{"compound": "Co2ZnPb", "space_group": "Immm, orthorhombic", "method": "vdW-DF", "net spin moment [μ_B/atom]": 0.18}
{"compound": "chromium monocarbide", "space_group": "Fm-3m, cubic", "system": "(110) plane strained biaxially by +1.6%, remaining dimensions unchanged", "method": "r²SCAN", "net spin moment [μ_B/atom]": 0.96}